formula	space group	case	functional	remark	result
atomic F adsorbed on TiN(111), with a full layer of F in the places of the next N	-	coverage 1.08 per nm²	r2SCAN+rVV10	not checked against measurements; an idealized termination; a bond of the surface opens	adsorption energy (negative if bound) -4.13 eV; adsorption energy (against half a free F2 molecule) -3.27 eV
Cd	P63/mmc	slip by 1/3[-1-123] on (11-22)	DFT (r2SCAN)	-	slip vector length 6.526 Å
SiGe (F-43m) with Ga on 3.12% of the Ge sites (7.3×10²⁰ cm⁻³)	-	ordered alloy, periodic array of neutral dopants, at the undoped r2SCAN lattice, no spin-orbit coupling	DFT (r2SCAN)	not checked against measurements	Fermi level below the valence band edge 0.289 eV; Fermi level below the conduction band edge 1.015 eV
Co at the Σ9 (111)/(-1-15)[1-10] asymmetric tilt grain boundary in fcc Cu	-	substituting for Cu, 1.0 solute atoms per nm²	DFT (r2SCAN)	a lower structure may exist; the solute's site lies off the boundary plane	shortest Co-Cu distance 2.43 Å; expansion normal to the boundary, relative to the clean one 0.01 Å